Simulation summary

RPBE ΔSCF on r²SCAN+rVV10 geometries predicts that a surface Ti atom (bonded to 8 Si, and to O of the adsorbate; level with the adsorbate-free surface's top heavy atom; one of 2 alike) beside intact adsorbed SO2 on clean (001) face of TiSi₂ in the C54 structure (adsorbed at a surface density of 0.64 × 10¹⁴ per cm²) (remark: its lab check passed, but had no case like this; the thin slab distorts; the surface is metastable, as it has a lower form; at best metastable, as a reacted form is lower) has a Ti 2p3/2 core-level shift with respect to the substrate line of 0.51 eV.
r2SCAN meta-GGA gives a Ga dangling bond (backed by three N) near the interface of SiO2 on the polar faces of Al0.25Ga0.75N (0.6 Å into the Al0.25Ga0.75N from interface 1, the metal face, (0001), of Al0.25Ga0.75N against SiO2, total charge 0, reaction: among the atoms of Ga• + HCl, a step that breaks Ga-Cl, Ga-H, Ga-O and Cl-H and forms Al-Cl and O-H) (remark: one path at one site in one model; may include a change elsewhere in the stack; not checked against measurements) an initial-state energy relative to the isolated neutral dangling bond and gas-phase HCl of -0.36 eV and a final-state energy relative to the isolated neutral dangling bond and gas-phase HCl of -1.29 eV.
HSE06 hybrid DFT gives Be substituting for Ga paired with Al substituting for Ga (Be(Ga)–Al(Ga)) in wurtzite gallium mononitride (P6₃mc, No. 186) (total magnetization (μB): 1 for q = 0, 0 for q = -1) (remark: such values missed their lab check) an effective phonon energy at charge 0, 0/-1 configuration coordinate of 36 meV, a Franck–Condon relaxation energy in charge state -1 after a vertical transition from charge state 0 of 1.19 eV, a Huang–Rhys factor in charge state -1, starting from the geometry of charge state 0 of 22, an effective phonon energy at charge -1, 0/-1 configuration coordinate of 50 meV and a full width at half maximum of the emission band at 0 K for electron capture at charge 0 of 0.45 eV.
HSE06 on r²SCAN+rVV10 geometries predicts that polar o-ZrO₂ co-doped with cation-site Y (6.25%) and anion-site H (3.12%) (zero external stress, random alloy modelled by one Zr₃₀Y₂O₆₂H₂ SQS) (remark: not checked against measurements) has a computed bandgap energy (counting any defect levels) of 5.5 eV.
r²SCAN-D4//ωB97X-D3(BJ) predicts that the gas-phase abstraction MoH2(EtCp)2 + CH3 → MoH2(cyclo[C(CHCH3)CHCHCHCH])(EtCp) + CH4 (remark: the same calculation in ωB97M-V missed its lab check on activation energies) has a Δ‡H at 298 K (doublet PES, referenced to separated reactants) of 21.6 kJ mol⁻¹.
ωB97M-V/SMD//B3LYP-D4 gives hydrolytic cleavage of the silicon–germanium bond of the SiGe model compound Si(OH)F₂-GeH₃ by H2O in an aqueous medium (associative pathway in pure water, 3 extra explicit H2O) (remark: this method missed its lab check) an electronic energy of the post-reactive complex measured from the reactants at infinite separation of -124.3 kJ mol⁻¹.
r²SCAN with semicore states gives a Ga atom (bonded to 4 O at 1.84 to 1.95 Å) in Ga-Zn-O in the amorphous phase (Ga:Zn at. ratio 1:2) (quenched, defect-free, sample ID 5) (remark: such values missed their lab check; a learned potential made the glass) a ⁷¹Ga QCC (C_Q) of 23.5 MHz.
detailed balance with unit sticking on optB88-vdW//rev-vdW-DF2 gives AlF₂I(ads) on Ni₂Al₃(101̄1) with Al termination (remark: the same calculation in rev-vdW-DF2 missed its lab check on binding energies) a log10 k_des(200 °C) in s⁻¹ of -11.9, a log10 k_des(300 °C) in s⁻¹ of -6.9 and a log10 k_des(400 °C) in s⁻¹ of -3.4.
rev-vdW-DF2 on r²SCAN+rVV10 geometries gives the reaction As-Se + H2 → As-H + H-Se of one molecule with one As-Se bond in As₂Se₃ (amorphous) (attack at the As of one AsSe3 unit, 2.45 Å bond taken as typical, leaving Se shared by 2 As with a bridging angle of 85°) (remark: the same calculation in r2SCAN+rVV10 missed its lab check on reaction energies; a learned potential made the glass) a reaction energy ΔE referenced to the isolated molecule and the bare glass, negative if favorable of 0.44 eV.
harmonic transition-state theory on r²SCAN+rVV10//rev-vdW-DF2 predicts that the reaction Cu(acac)2* → Cu(CH3C(O)CHC(CH2)O)(acac)* + H* on Al-terminated θ-CuAl2(001) precovered with 16.4 H per nm² (1.83 nm² cell, acac: acetylacetonate) (remark: the same calculation in rev-vdW-DF2 missed its lab check on clean surfaces' barriers; the surface itself rearranges; the layer rearranges into a higher form than its reference, and a lower one may exist; the barrier may be too high, as the path starts above the reactants' lowest state; may include a further rebuilding of the surface; may be too fast, as any rise to the separated fragments isn't counted) has a base-10 logarithm of the forward reaction rate constant in s⁻¹ at 200 °C of -6.9, a base-10 logarithm of the forward reaction rate constant in s⁻¹ at 300 °C of -3.6 and a base-10 logarithm of the forward reaction rate constant in s⁻¹ at 400 °C of -1.2.
HSE06 hybrid DFT gives P substituting for Si paired with Be substituting for Si (P(Si)–Be(Si)) in 4H-carborundum (4H polytype, charge 0, spin 1/2, on the hexagonal site of Si and the quasi-cubic site of Si, about C1 symmetry, nucleus: C with 3 Si at 1.86 Å, with the most spin) an A_iso(¹³C) of 70.3 MHz, a b(¹³C) (where A∥ = a + 2b) of 52.0 MHz, a spin density integrated over the atom's Voronoi cell of 0.570 electrons, a s-orbital spin population in the atom's PAW sphere of 0.020 electrons and a p-projected spin magnetization within the atom's PAW sphere of 0.294 electrons.
RPBE-D3//r²SCAN+rVV10 predicts that pyridine adsorbed on AlN(0001), with three F for every four top Al atoms (molecularly adsorbed at 1.00 per nm²) (remark: not checked against measurements; the slab has an unscreened polarization field; a bond of the surface opens) has an Ead (negative values indicate attraction to the surface) of -2.17 eV.
r²SCAN+rVV10 gives Cs adatom on suspended single-layer 1H-MoS₂ with a single Nb_Mo substitution (remark: not checked against measurements) an activation energy for penetration of the sheet from the site where it lands of 15.60 eV.
PBEsol ΔSCF on r²SCAN+rVV10 geometries predicts that an O atom (bonded to H and C, and to Al of the surface; donating 2 H bonds to O) of intact adsorbed acetylacetone (enol) on clean α-Al₂O₃(11̄02) surface (adsorbed at a surface density of 0.82 × 10¹⁴ per cm²) (remark: not checked against measurements; at best metastable, as a reacted form is lower) has a core-level O 1s binding-energy shift relative to O bonded to H and C in gaseous Hacac of 1.15 eV.
RPBE on r²SCAN geometries predicts that one impact of a neutral 35 eV Ar atom on clean Si(100)-p(2×2) asymmetric-dimer surface after addition of 13.5 F/nm² (θi = 0°, aimed at a spot 0.1 Å from the highest-lying Si atom, trajectory line 1.30 Å from F lying 0.8 Å above the top and 1.50 Å from F lying 0.6 Å above the top, T = 0 K, evaluated at the force maximum on the projectile) (remark: not checked against measurements; one trajectory, not a mean) has a P.E. w.r.t. the resting slab and a non-interacting projectile of 18.66 eV.
r²SCAN+rVV10 with HSE06 band edges gives Na substituting for Al (Na(Al)) in ordered Ga₀.₅Al₀.₅Sb (P4̄m2, No. 115) (ordered alloy) (remark: spin-orbit coupling matters here, and is left out) a (2−/1−) level relative to the valence band maximum of 0.42 eV and a (2−/1−) level's depth below the conduction band minimum of 0.67 eV.
r2SCAN meta-GGA gives Fe substituting for Si (Fe(Si)) in zinc-blende Si₀.₅Ge₀.₅ (F4̄3m, No. 216) (alloy with ordered site occupancies, energetically preferred defect structure taken separately for each charge) (remark: the spin is unsure; not checked against measurements) a (1−/0) level relative to the valence band maximum of 0.16 eV, a ∂(ε(0/-1) − E_VBM)/∂P of 6 meV/GPa and a shift per unit pressure of the (0/-1) trap depth measured from the conduction band edge, EC − ET of -23 meV/GPa.
r²SCAN on PBEsol geometries gives antisite mixing between the sublattices of YAl₃ (P6₃/mmc, No. 194) (chemical long-range order 0.00 on a scale from 0 for random to 1 for ordered) (remark: the lattice partly rebuilt itself on relaxing; a cell changed shape, which a film might not allow) an approximate percentage of the projected density of states at EF on Y atoms of 69 % and an approximate percentage of the projected density of states at EF on Al atoms of 31 %.
CCSD(T)//ωB97X-D3(BJ) predicts that the gas-phase dissociative ionization e⁻ + InPhCl2 → InCl2 + Ph⁺ + 2 e⁻ (remark: not checked against measurements) has a thermodynamic threshold energy at 0 K of 11.42 eV.
r2SCAN meta-GGA gives Al₃Sc (scandium trialuminide) (Pm3̄m, No. 221) (L1₂ structure, shear on (001) along [100], all other stresses relaxed) (remark: past the first instability in r2SCAN) a frequency of the softest non-translational phonon mode in a small supercell under 24.5% shear strain (negative values denote imaginary modes) of -0.92 THz and a frequency of the softest non-translational phonon mode in a small supercell under 28% shear strain (negative values denote imaginary modes) of -1.91 THz.
r2SCAN meta-GGA gives Mg at the coincidence interface of Ir(111) with O-terminated α-quartz SiO2(0001) (one solute atom per 0.83 nm², matched at 13:4 surface cells, rotated by 13.9°, SiO2 strained by -0.4% and -0.4%) (remark: this method missed its lab check; an idealized interface, with no sites tried inside the SiO2; the partner has distorted; a lower, rearranged form isn't counted; the fracture surfaces are metastable; the bare oxygen-rich face may have a lower form) a Rice-Wang embrittlement energy per solute atom, signed negative for embrittlers and positive for cohesion enhancers, solute ending up on the Ir fracture surface of 2.18 eV and a ΔW_sep per unit area, solute staying with the Ir slab on separation of 0.42 J m⁻².
r²SCAN+rVV10 on r²SCAN geometries predicts that decohesion between adjacent (100) planes in TiSi (titanium monosilicide) (Pnma, No. 62) (FeB-type structure, axes b < c < a, with a stepped cut in a cell of 4.99 × 7.26 Å) (remark: not checked against measurements; r2SCAN probably overstates the clean faces' magnetism) has a relaxed W_sep (two-surface total, lowest-energy r2SCAN geometry found) of 5.25 J m⁻².
r2SCAN meta-GGA gives solute Na atoms in Ta₂N (tantalum heminitride) (P3̄1m, No. 162) (Δμi ≤ 0 and vacancy E_f ≥ 0 as the only bounds on the rich limits, no limits from other compounds) (remark: this method missed its lab check) an equilibrium activation energy for diffusion by the Ta vacancy mechanism, relative to its most stable site (Ta-rich limit) of 6.34 eV and an activation energy for Ta-vacancy-mediated diffusion at equilibrium under N-rich conditions, referenced to the most stable site of 4.79 eV.
r2SCAN meta-GGA gives an O atom (bonded to 1 Ga and 2 Zn; 3.14 Å from the defect) at interstitial H (charge -1; as H on metal; nearest metals Zn at 1.6 Å, Zn at 1.8 Å, Zn at 2.9 Å, In at 3.3 Å and Ga at 3.5 Å) in amorphous In-Ga-Zn oxide (In:Ga:Zn = 1:2:1) (remark: such values missed their lab check; a learned potential made the glass; usually not the lowest form at this charge; includes a lasting rearrangement of the glass) a ¹⁷O NMR quadrupolar coupling parameter C_Q of 4.19 MHz and an EFG tensor asymmetry of 0.47.